Calculated properties

Compound  System  Theory  Remark  Result
free-standing (011) slab of polar orthorhombic (Pca21) HfO₂ with 8 cation layers  polarization along c, 2 F⁻ adsorbed on the positive surface and 2 O replaced by F on the negative surface per 37 Å² cell  HSE06 on r2SCAN+rVV10 geometries  not checked against measurements; it may have no barrier to the lower form; only metastable; the k-mesh can miss a band edge  ionisation energy (polarization's positive face) 6.88 eV; ionisation energy (polarization's negative face) 6.48 eV; electron affinity (polarization's positive face) 1.87 eV; electron affinity (polarization's negative face) 1.47 eV; calculated band gap (counting any surface states) 5.0 eV
polar orthorhombic (Pca21) ZrO2 with Mn on 9.38% of the cation sites and compensating vacancies on 4.69% of the O sites  stress-free, one quasi-random Zr29Mn3O61 cell, uniform polarization reversal with oxygen crossing the cation planes, through Pbcm  LDA  the same calculation in r2SCAN+rVV10 missed its lab check; a more distorted form of the stress-free polar phase is lower; real films switch at far lower fields  intrinsic coercive field from the path's steepest slope (forward) 16.8 MV/cm; intrinsic coercive field from the path's steepest slope (backward) 11.2 MV/cm
a-InGaZnO (In:Ga:Zn = 4:2:3)  O atom (bonded to 2 In and 2 Ga; 2.92 Å from the defect) at an O vacancy (charge 0; the missing O was bonded to 3 In and 1 Zn; nearest metals In at 1.9 Å, In at 2.2 Å, Zn at 2.3 Å, In at 2.3 Å and Zn at 3.2 Å)  r²SCAN  such values missed their lab check; a learned potential made the glass; it may ionize in a larger cell  quadrupole coupling C_Q of ¹⁷O 2.43 MHz; field-gradient asymmetry η 0.50
atomic H adsorbed on GaN(0001), with three F for every four top Ga atoms  coverage 0.95 per nm²  r2SCAN+rVV10  distant slab atoms move, so it may depend on the cell's size; the slab has an unscreened polarization field; a bond of the surface opens  deformation energy of the surface 1.90 eV; interaction energy of the deformed adsorbate and surface -3.64 eV; nonlocal dispersion term of the adsorption energy -0.03 eV; zero-point energy change on adsorption 0.32 eV; highest harmonic wavenumber of the adsorbate 3231 cm-1